- FrMgFeF6 in Imma: r2SCAN+U effective mass of holes in the a direction 8.2 m_0
- C8H14O4 in P2_1/c: r2SCAN+rVV10 effective mass of holes in the [101] direction 1.2 m_0, b-axis hole mass m_h,b 44 m_0
- KZnPd2F8 in P-1: DFT-r2SCAN m_h at 5° to [001] 1.9 m_0, m* of holes at 5° from the a-axis 8.3 m_0, m_h* (⊥ ac plane) 33 m_0
- Hg3(AsO4)2 in P2_1/c: DFT-r2SCAN hole effective mass along a direction 24° from [10−1] 4.3 m_0, effective mass of holes in the [101] direction 5.3 m_0, b-axis hole mass m_h,b 17 m_0
- chalcopyrite MgSnAs2 in I-42d: r2SCAN+rVV10 hole eff. mass (ab plane) 0.55 m_0, effective hole mass along the crystallographic c axis 0.42 m_0
- ordered NaI0.8Cl0.2 in I4/mmm: r2SCAN+rVV10 hole eff. mass (ab plane) 1.3 m_0
- RaCoOsO6 in P312: r2SCAN+U hole eff. mass (ab plane) 8.6 m_0, effective hole mass along the crystallographic c axis 10 m_0
- Cs2NaIF6 in P-1: DFT-r2SCAN hole effective mass m_h* at 14° from the b* axis 5.3 m_0, hole effective mass along a direction 13° from [101] 6.9 m_0, hole effective mass along a direction 15° from [10−1] 10 m_0
- KCuTe in P63/mmc: r2SCAN+rVV10 hole eff. mass (ab plane) 0.27 m_0, effective hole mass along the crystallographic c axis 5.1 m_0
- Ba2YMoO6 in I4/mmm: r2SCAN+U hole eff. mass (ab plane) 4.7 m_0, effective hole mass along the crystallographic c axis 34 m_0
- BaSr2(AsO4)2 in R-3m: DFT-r2SCAN hole eff. mass (ab plane) 8.3 m_0, effective hole mass along the crystallographic c axis 3.1 m_0
- Ba2CeTa2N6 in I4/mmm: DFT-r2SCAN hole eff. mass (ab plane) 0.82 m_0
- Ba3GeO5 in R3m: DFT-r2SCAN hole eff. mass (ab plane) 19 m_0, effective hole mass along the crystallographic c axis 2.8 m_0
- LuCuW2O8 in P2/c: DFT-r2SCAN hole effective mass at 12° from the normal to the ab plane 1.7 m_0, m* of holes at 12° from the a-axis 4.3 m_0, b-axis hole mass m_h,b 7.5 m_0
- YCuSe2 in C2/m: DFT-r2SCAN hole effective mass along a* 0.54 m_0, effective hole mass along the crystallographic c axis 1.2 m_0, b-axis hole mass m_h,b 1.2 m_0
- Ca4GeN4 in P2_1/c: DFT-r2SCAN b-axis hole mass m_h,b 3.4 m_0, m_h at 8° to [001] 3.6 m_0, hole effective mass m_h* at 8° from the (100) normal 8.0 m_0
- TlPbBiCl6 in P-31c: r2SCAN+rVV10 hole eff. mass (ab plane) 0.88 m_0, effective hole mass along the crystallographic c axis 0.80 m_0
- La4Zr3O12 in P-1: DFT-r2SCAN hole effective mass along a direction 7° from [1−10] 2.0 m_0, hole effective mass along a direction 7° from [110] 34 m_0
- Na3(H2SO4)(HSO4)3 in P1: DFT-r2SCAN hole effective mass along a direction 14° from [110] 37 m_0
- Zn2MnO3 in Cc: r2SCAN+U hole effective mass m_h* at 6° from the (100) normal 1.1 m_0, b-axis hole mass m_h,b 2.8 m_0, m_h at 6° to [001] 6.3 m_0
- LiAlB2O5 in C2/c: DFT-r2SCAN hole effective mass perpendicular to the ab plane 4.1 m_0, b-axis hole mass m_h,b 7.2 m_0, effective mass of holes in the a direction 12 m_0
- FrClF3 in I4/mmm: DFT-r2SCAN hole eff. mass (ab plane) 2.7 m_0
- Cs2Rh2NpS6 in C2/m: r2SCAN+rVV10 effective mass of holes in the a direction 2.9 m_0, b-axis hole mass m_h,b 7.2 m_0, hole effective mass perpendicular to the ab plane 15 m_0
- In(SeO3)(OH) in P-1: DFT-r2SCAN hole effective mass along a direction 18° from [101] 4.9 m_0, hole effective mass along a direction 10° from [11−1] 5.8 m_0, hole effective mass along a direction 25° from [1−1−1] 6.8 m_0